{"compound": "reaction 2 Ni(iPr-dad)2(g) + 3 AlI3(g) → Ni2Al3(s) + 8 CH3CCH(g) + 8 HCN(g) + 15/2 H2(g) + 9 HI(g)", "system": "iPr-dad: 1,4-diisopropyl-1,4-diazabutadiene", "method": "optB88-vdW//rev-vdW-DF2", "remark": "this method missed its lab check, putting depositions too far uphill", "ΔE_elec of reaction [eV]": 37.74, "reaction Gibbs energy at 200 °C with all gaseous species at partial pressures of 1 bar [eV]": 13.29, "reaction Gibbs energy at 300 °C with all gaseous species at partial pressures of 1 bar [eV]": 9.07, "reaction Gibbs energy at 400 °C with all gaseous species at partial pressures of 1 bar [eV]": 4.83}
{"compound": "the reaction TiCpCl3(g) + SiCl4(g) + 4 H2(g) → TiSi(s) + CpH(g) + 7 HCl(g)", "method": "r2SCAN+rVV10//rev-vdW-DF2", "remark": "this method missed its lab check, putting depositions too far uphill", "ΔE_elec of reaction [eV]": 6.69, "reaction Gibbs energy at 200 °C with all gaseous species at partial pressures of 1 bar [eV]": 5.17, "reaction Gibbs energy at 300 °C with all gaseous species at partial pressures of 1 bar [eV]": 4.85, "reaction Gibbs energy at 400 °C with all gaseous species at partial pressures of 1 bar [eV]": 4.53}
{"compound": "reaction 5 MoOCl4(g) + 26 SiH3Cl(g) → Mo5Si3(s) + 5 SiCl4(g) + 13 SiCl2(g) + 5 SiO(g) + 39 H2(g)", "method": "RPBE//rev-vdW-DF2", "remark": "this method missed its lab check, putting depositions too far uphill", "ΔE_elec of reaction [eV]": 10.02, "reaction Gibbs energy at 200 °C with all gaseous species at partial pressures of 1 bar [eV]": -9.52, "reaction Gibbs energy at 300 °C with all gaseous species at partial pressures of 1 bar [eV]": -13.15, "reaction Gibbs energy at 400 °C with all gaseous species at partial pressures of 1 bar [eV]": -16.81}
{"compound": "reaction TaH3Cp2(g) + 2 SiH4(g) → TaSi2(s) + 2 CpH(g) + 9/2 H2(g)", "method": "RPBE//rev-vdW-DF2", "remark": "this method missed its lab check, putting depositions too far uphill", "ΔE_elec of reaction [eV]": -0.67, "reaction Gibbs energy at 200 °C with all gaseous species at partial pressures of 1 bar [eV]": -2.81, "reaction Gibbs energy at 300 °C with all gaseous species at partial pressures of 1 bar [eV]": -3.24, "reaction Gibbs energy at 400 °C with all gaseous species at partial pressures of 1 bar [eV]": -3.67}